{"formula": "NbS", "sg": "P3m1", "case": "Pd replacing Nb, 1 of 18 replaced", "xc": "HSE06", "remark": "doubtful: it includes the strain energy of another functional's geometry", "substitution energy [eV]": 0.67}